Computed values

Crystal, Symmetry, System, Theory, Defect formation enthalpy ΔHf [eV]
Zr2CrIr2CuAl2, #115, "neutral vacancy on the Ir sublattice (site 2 of 2), 32-atom cell, from the pure elements", PET-OMat-S (machine-learned potential), 2.50